Computed values

clean (100)-oriented TiN surface, tetrakis(dimethylamido)hafnium adsorbed on a full inhibitor layer of pyridine (bound by pyridine → C5H4N* + ½ H2; 4.5 per nm²), 1.78 nm² cell
functional: r²SCAN+rVV10
remark: not checked against measurements
molecular adsorption energy (negative if bound): -0.68 eV

amorphous SiO2 with 4.1 OH per nm², (dimethylamino)trimethylsilane adsorbed, 1.45 nm² cell
functional: optB88-vdW//r²SCAN+rVV10
remark: not checked against measurements; one patch of a glass that a learned potential made; the slab has a lower form
molecular adsorption energy (negative if bound): -1.30 eV

a-Si3N4 with an areal density of 4.3 per nm² for NH2 and 4.3 per nm² for NH, H2O adsorbed on a full inhibitor layer of benzenethiol (bound by PhSH + NH2* → C6H5S* + NH3; 3.4 per nm²), 1.16 nm² cell
functional: optB88-vdW//r²SCAN+rVV10
remark: r2SCAN+rVV10 missed its lab check on layers' densities and losses; one patch of a glass that a learned potential made; the slab has a lower form
molecular adsorption energy (negative if bound): -0.32 eV

amorphous Al2O3 with 7.2 OH per 100 Å² of surface, W(CO)6 adsorbed, 1.11 nm² cell
functional: rev-vdW-DF2//r²SCAN+rVV10
remark: not checked against measurements; includes a surface proton's move; one patch of a glass that a learned potential made; the slab has a lower form
molecular adsorption energy (negative if bound): -0.61 eV

bare W(110), (cyclopentadienyl)trimethoxohafnium adsorbed on a full inhibitor layer of acetic acid (bound by AcOH → C2H3O2* + ½ H2; 7.4 per nm²), 1.48 nm² cell
functional: rev-vdW-DF2//r²SCAN+rVV10
remark: not checked against measurements
molecular adsorption energy (negative if bound): -0.47 eV

clean (0001) facet of Ru, H2O adsorbed on a full inhibitor layer of (dimethylamino)trimethylsilane (bound by SiMe3(NMe2) → SiC5H14N* + ½ H2; 1.9 per nm²), 1.57 nm² cell
functional: optB88-vdW//r²SCAN+rVV10
remark: r2SCAN+rVV10 missed its lab check on layers' densities and losses
molecular adsorption energy (negative if bound): -0.41 eV

amorphous HfO2 with 6.7 OH per 100 Å² of surface, tricarbonyl(trimethylenemethane)ruthenium adsorbed on a full inhibitor layer of bis(dimethylamino)dimethylsilane (bound by SiMe2(NMe2)2 + H* → SiC4H12N* + C2H7N; 1.7 per nm²), 1.19 nm² cell
functional: rev-vdW-DF2//r²SCAN+rVV10
remark: not checked against measurements; one patch of a glass that a learned potential made
molecular adsorption energy (negative if bound): -0.39 eV